Computed values

Al2MgGeO6 (space group R3) by rigid-ion Morse (force field) => isotropic shear modulus μ (Hill approximation) 110.1 GPa, Hill Young's modulus E_H 284.8 GPa, stiffness matrix element C11 413.6 GPa, stiffness matrix element C12 169.3 GPa, stiffness matrix element C13 120.7 GPa, stiffness matrix element C33 415.7 GPa
TiZrGe (space group Pmm2) by SevenNet-0 (machine-learned potential) => isotropic shear modulus μ (Hill approximation) 37.21 GPa, Hill Young's modulus E_H 100.9 GPa, Poisson's ratio (Voigt–Reuss–Hill average) 0.356, aggregate compressional wave velocity V_P 5.139 km/s, transverse acoustic velocity v_T in polycrystalline form 2.427 km/s, Θ_D (elastic) 307.1 K
ZnIr2Te4 (space group Fd-3m) by DFT-PBEsol => isotropic shear modulus μ (Hill approximation) 36.17 GPa, Hill Young's modulus E_H 94.40 GPa, stiffness matrix element C11 122.8 GPa, stiffness matrix element C12 59.46 GPa, stiffness matrix element C44 39.54 GPa
ordered Cd0.75Hg0.25S0.5Te0.5 (space group R3m) by Stillinger-Weber (force field) => isotropic shear modulus μ (Hill approximation) 23.22 GPa, Hill Young's modulus E_H 60.04 GPa, stiffness matrix element C11 76.45 GPa, stiffness matrix element C12 30.56 GPa, stiffness matrix element C13 32.47 GPa, stiffness matrix element C33 93.05 GPa
In3Zn3Co3ZrHf2 (space group Imm2) by DFT-PBEsol => isotropic shear modulus μ (Hill approximation) 42.00 GPa, Hill Young's modulus E_H 114.7 GPa, Γ-point frequency of the computational cell's topmost phonon branch 225.8 cm-1, ΔH_mix relative to ZrCoZnIn (F-43m) and HfCoZnIn (F-43m) -0.435 meV atom⁻¹, Poisson's ratio (Voigt–Reuss–Hill average) 0.365, aggregate compressional wave velocity V_P 4.381 km/s
VAgMgO4 (space group I-4) by PET-OMat-S (machine-learned potential) => isotropic shear modulus μ (Hill approximation) 18.22 GPa, Hill Young's modulus E_H 48.54 GPa, stiffness matrix element C11 71.56 GPa, stiffness matrix element C12 43.50 GPa, stiffness matrix element C13 35.77 GPa, stiffness matrix element C33 63.62 GPa
ordered Cd0.25Hg0.75Te0.75Se0.25 (space group Cm) by DFT-PBEsol => isotropic shear modulus μ (Hill approximation) 14.12 GPa, Hill Young's modulus E_H 38.26 GPa, Γ-point frequency of the computational cell's topmost phonon branch 172.0 cm-1, ΔH_mix relative to CdHg3Se4 (I-42m) and CdHg3Te4 (I-42m) 5.280 meV atom⁻¹, Poisson's ratio (Voigt–Reuss–Hill average) 0.355, aggregate compressional wave velocity V_P 2.907 km/s
Hg5Zn2Te7 (space group I-4m2) by DFT-PBEsol => isotropic shear modulus μ (Hill approximation) 15.95 GPa, Hill Young's modulus E_H 42.69 GPa, stiffness matrix element C11 69.38 GPa, stiffness matrix element C12 25.18 GPa, stiffness matrix element C13 37.62 GPa, stiffness matrix element C33 56.17 GPa
AlZnIr2 (space group P4/mmm) by SevenNet-0 (machine-learned potential) => isotropic shear modulus μ (Hill approximation) 34.32 GPa, Hill Young's modulus E_H 98.25 GPa, stiffness matrix element C11 284.5 GPa, stiffness matrix element C12 260.9 GPa, stiffness matrix element C13 218.3 GPa, stiffness matrix element C33 237.5 GPa
Ti2CO (space group P-3m1) by SevenNet-0 (machine-learned potential) => isotropic shear modulus μ (Hill approximation) 77.56 GPa, Hill Young's modulus E_H 206.6 GPa, stiffness matrix element C11 293.2 GPa, stiffness matrix element C12 146.5 GPa, stiffness matrix element C13 162.1 GPa, stiffness matrix element C33 323.2 GPa
Zn2TeSe (space group Cm) by MACE-MPA-0 (machine-learned potential) (remark: doubtful: this method may have relaxed the cell to another structure than the given one) => isotropic shear modulus μ (Hill approximation) 9.24 GPa, Hill Young's modulus E_H 24.11 GPa, Γ-point frequency of the computational cell's topmost phonon branch 211.5 cm-1, ΔH_mix relative to ZnSe (I4/m) and ZnTe (I4/m) 16.33 meV atom⁻¹
V2ScLuO8 (space group I-4) by PET-OMat-S (machine-learned potential) => isotropic shear modulus μ (Hill approximation) 48.42 GPa, Hill Young's modulus E_H 131.3 GPa, Γ-point frequency of the computational cell's topmost phonon branch 796.8 cm-1, ΔH_mix relative to LuVO4 (I41/a) and ScVO4 (I41/a) 3.691 meV atom⁻¹, Poisson's ratio (Voigt–Reuss–Hill average) 0.356, aggregate compressional wave velocity V_P 6.237 km/s
NbRuP (space group F-43m) by DFT-PBEsol => isotropic shear modulus μ (Hill approximation) 74.00 GPa, Hill Young's modulus E_H 199.4 GPa, stiffness matrix element C11 290.6 GPa, stiffness matrix element C12 181.6 GPa, stiffness matrix element C44 90.85 GPa
Al3Ir2Y (space group P6/mmm) by MACE-MPA-0 (machine-learned potential) => isotropic shear modulus μ (Hill approximation) 69.92 GPa, Hill Young's modulus E_H 178.1 GPa, stiffness matrix element C11 210.5 GPa, stiffness matrix element C12 85.97 GPa, stiffness matrix element C13 84.57 GPa, stiffness matrix element C33 253.3 GPa
ordered Hg0.2Zn0.8Te (space group I-4) by Stillinger-Weber (force field) => isotropic shear modulus μ (Hill approximation) 18.93 GPa, Hill Young's modulus E_H 50.49 GPa, stiffness matrix element C11 73.25 GPa, stiffness matrix element C12 37.99 GPa, stiffness matrix element C13 40.47 GPa, stiffness matrix element C33 70.89 GPa
Bi2SSeTe (space group P21/m) by PET-OMat-S+D3(BJ) (machine-learned potential) => isotropic shear modulus μ (Hill approximation) 16.16 GPa, Hill Young's modulus E_H 41.27 GPa, Poisson's ratio (Voigt–Reuss–Hill average) 0.277